Computed values

Al₃Sc (L12, Cu3Au structure type), Σ5 (310)[001] symmetric tilt GB, Al on Sc site, replacing Sc at a distance of 0.4 Å from the grain-boundary plane, 1.06 nm² per antisite atom
functional: r2SCAN
remark: not checked against measurements
solute segregation energy, referenced to a substitutional site in bulk Al₃Sc (negative values favour segregation): -0.94 eV

Cl substituting for Sc at the coincidence interface of Al3Sc(111) with N-terminated TiN(111), one solute atom per 0.87 nm², matched at 1:4 surface cells, rotated by 0°, TiN strained by -3.4% and -3.4%
functional: r2SCAN
remark: not checked against measurements; an idealized interface, with no sites tried inside the TiN
impurity segregation energy at the most favourable site with respect to a substitutional lattice site in bulk Al₃Sc (negative = exothermic): -1.25 eV